Computed values

* Co2AgAl3 in P4/mmm, tetragonal, neutral Al_Co defect, 24-atom simulation cell, with respect to the elemental phases: DFT (LDA) (remark: doubtful: it includes the strain energy of another functional's geometry) E_f 1.83 eV
* La2Ir4Sn3Ge in P-4m2, tetragonal, neutral Ir_i defect, 30-atom simulation cell, with respect to the elemental phases: vdW-DF-cx (remark: doubtful: it includes the strain energy of another functional's geometry) E_f 0.86 eV
* HfWZn4 in F-43m, cubic, neutral Zn_W defect, 24-atom simulation cell, with respect to the elemental phases: DFT (LDA) (remark: doubtful: it includes the strain energy of another functional's geometry) E_f -0.39 eV
* MgHg4STe4 in Imm2, orthorhombic, neutral S_Te defect (site 1 of 4), 50-atom simulation cell, with respect to the elemental phases: SCAN+rVV10 (remark: doubtful: it includes the strain energy of another functional's geometry) E_f 0.21 eV
* ScPt12Sn3 in P4/mmm, neutral Pt vacancy (site 1 of 5), 32-atom cell, from the pure elements: DFT-r2SCAN E_f 2.18 eV
* YMnGeO5 in P-1, triclinic, neutral v_Mn defect (site 1 of 2), 32-atom simulation cell, with respect to the elemental phases: DFT-r2SCAN E_f 6.66 eV
* In10Sn4Bi in I4/m, tetragonal, neutral Bi_i defect, 30-atom simulation cell, with respect to the elemental phases: PET-OMAD-S (machine-learned potential) (remark: doubtful: the cell, or its vacuum, may be too small for this result) E_f -0.05 eV
* Rh2Te in P31m, trigonal, neutral v_Te defect (site 1 of 2), 27-atom simulation cell, Rh-rich chemical potentials: PET-OMAD-S (machine-learned potential) E_f 2.23 eV
* Y6AlTe2 in P-62m, hexagonal, neutral Y_i defect, 27-atom simulation cell, with respect to the elemental phases: vdW-DF3-opt1 (remark: doubtful: it includes the strain energy of another functional's geometry) E_f 1.68 eV
* Pd7B3 in P6_3mc, hexagonal, neutral v_B defect, 40-atom simulation cell, Pd-rich chemical potentials: DFT-r2SCAN E_f -0.23 eV
* NbCoAl in Amm2, neutral Nb vacancy (next to 7 Al, 5 Co and 4 Nb), 36-atom cell, from the pure elements: DFT-PBEsol E_f 3.50 eV
* Ti3WCo2 in P4/mmm, tetragonal, neutral v_Co defect, 24-atom simulation cell, with respect to the elemental phases: r2SCAN+rVV10 E_f 1.74 eV